Computed values

diamond cubic Si, Cu_Si defect, charge -2, spin 1/2, about Cs symmetry, nucleus: Si with 4 Si at 2.36 to 2.37 Å, 3.94 Å from the atom with the most spin, mean of 2 alike by r2SCAN on HSE06 geometries -> spin density integrated over the atom's Voronoi cell 0.028 electrons
monoclinic HfO2 in P21/c, Mn on Hf's site, charge +1, spin 2, about C1 symmetry, nucleus: Mn with 6 O at 1.84 to 2.07 Å, part of the defect and with the most spin by DFT-HSE06 (remark: the ground state is unsure) -> spin density integrated over the atom's Voronoi cell 3.041 electrons, PAW-sphere s spin population of the atom 0.018 electrons, net p-electron spin within the atom's projector augmented-wave sphere 0.027 electrons, d-orbital spin population in the atom's PAW sphere 2.992 electrons
quartz (SiO2) in P3221, #154, Al_Si defect, charge +1, spin 1, about C2 symmetry, nucleus: Si with 4 O at 1.60 to 1.63 Å, 3.87 Å from the atom with the most spin, mean of 2 alike by r2SCAN on HSE06 geometries (remark: HSE06, which gave the structure, may spread the hole too far) -> spin density integrated over the atom's Voronoi cell -0.001 electrons
3C-SiC, Cl_C defect, 3C polytype, charge +2, spin 1/2, about Td symmetry, nucleus: C with 4 Si at 1.88 to 1.89 Å, 5.25 Å from the atom with the most spin, mean of 4 alike by r2SCAN on HSE06 geometries (remark: the cell is far too small for this state) -> spin density integrated over the atom's Voronoi cell 0.002 electrons